Compound  Space group  Theory  Result  experiment
barium disilicate (BaSi2O5)  No. 62  G₀W₀@r²SCAN  offset of the lowest direct bandgap above the fundamental bandgap in one-shot GW before excitonic corrections 0.17 eV  -
Ag4CdSi2S7  No. 9  HSE06  formation energy -0.53 eV/atom  -
chalcopyrite LISe  -  HSE06  computed bandgap 2.58 eV  LiInSe2 (orthorhombic, Pna21): band gap = 2.86 eV (direct)
Zn3Te2Se  Imm2  HSE06  computed bandgap 2.06 eV  -